Calculated properties

formula  space group  system  measured  functional  remark  result
trigonal Cl6HfZn  P-31c  -  -  DFT-HSE06  -  computed band gap 5.11 eV
tetragonal Hf2Sc3Si4  P41212  -  -  DFT-r2SCAN  -  net magnetic moment 0.00 μB/atom
tetragonal Ce2Ga7Pd (1 1 2)  P4mm  -  -  DFT-r2SCAN  on the PdGa side of (112), with the saddle 0.63 eV below the gas  barrier to splitting gaseous H2S in r2SCAN 0.00 eV
trigonal Br7Nb3S  P3m1  interstitial H atom  -  r2SCAN+rVV10, against HSE06's band edges  -  defect's deepest level, from the nearer band edge 0.66 eV; defect's donor level, below the conduction-band bottom 0.94 eV; defect's acceptor level, above the valence-band top 1.33 eV; formation energy of interstitial H⁺ at the valence-band top 0.78 eV
orthorhombic AsHfNi  Pnma  -  -  DFT-r2SCAN  -  density 11.56 g/cm³; energy above competing phases 23 meV/atom; cohesive energy 5.47 eV/atom; states at Fermi level 0.44 per eV per atom
alpha-tetraarsenic tetrasulfide  -  interstitial H atom  -  the study of a defect in HSE06 (in r2SCAN+rVV10's lattice)  -  defect's donor level by HSE06, below the conduction-band bottom 1.28 eV; defect's acceptor level by HSE06, above the valence-band top 1.71 eV; defect's deepest level by HSE06, from the nearer band edge 1.28 eV; formation energy of interstitial H⁺ at the valence-band top, from H2 gas, by HSE06 0.06 eV
perovskite calcium hafnate  -  neutral O vacancy, oxygen chemical potential at its upper limit  -  DFT-PBEsol  -  formation energy 6.80 eV
triclinic Ga4O9Sr3  P-1  -  -  QSGW  -  least direct gap by QSGW 7.19 eV
trigonal Ba24HfO72Pt3Ti20  P3m1  -  -  DFT-r2SCAN  -  net magnetic moment 0.00 μB/atom
Sr2Mg16In  R3m  -  -  DFT-r2SCAN  -  formation energy -0.08 eV/atom
La6TeO12  R-3  -  -  r2SCAN for the defects, against the other code's G0W0 band edges  -  p-type doping limit above G0W0's valence-band top 1.49 eV; n-type doping limit below G0W0's conduction-band bottom 1.63 eV
orthorhombic AlEr2  Pnma  -  -  DFT-r2SCAN  4f moments left out  net magnetic moment 0.00 μB/atom
pyrite-type magnesium ditelluride (1 0 0)  Pa-3  -  -  DFT-r2SCAN  -  semilocal ionisation energy 5.31 eV; semilocal electron affinity 3.90 eV
VS2I2  P-1  -  -  r2SCAN+D4  -  formation energy -0.60 eV/atom
hexagonal ordered InSe0.75S0.25 (11-20)  P63mc  -  -  DFT-r2SCAN  -  adsorption energy of whole CH4 in r2SCAN -0.16 eV
La2Pd2In  P4/mbm  -  -  DFT-r2SCAN  -  formation energy -0.90 eV/atom
Sr7PbBi2O2  I4/mmm  (001) surface  -  r2SCAN+rVV10  -  surface energy 0.49 J/m2
cubic cobalt  Fm-3m  -  formation enthalpy 0.11 kcal/mol (β, fcc, 298 K, relative to hexagonal α-Co)  r2SCAN+rVV10  -  formation energy 0.00 eV/atom
ZrMnGe2  Pbam  -  -  DFT-r2SCAN  -  bulk modulus 91 GPa
Y4Rh9Si5  R-3m  -  -  DFT-r2SCAN  -  shear modulus 87 GPa; Young's modulus 223 GPa
ZrNbSb  I4/mmm  -  -  DFT-r2SCAN  -  formation energy -0.63 eV/atom
3C-SiC  F-43m  interstitial Be  -  a hydrogen-like model (on r2SCAN's band mass)  a hydrogen-like estimate  defect's donor level, below the conduction-band bottom 0.04 eV; defect's deepest level, from the nearer band edge 0.17 eV
orthorhombic O3RhY  Pnma  -  -  DFT-r2SCAN  -  bulk modulus 206 GPa
cubic tin disulfide  Fd-3m  Sb replacing Sn  -  r2SCAN, against HSE06's band edges  -  defect's donor level, below the conduction-band bottom 0.78 eV; defect's deepest level, from the nearer band edge 0.78 eV; peak of the defect's emission 0.85 eV; defect's classical barrier to capture 0.41 eV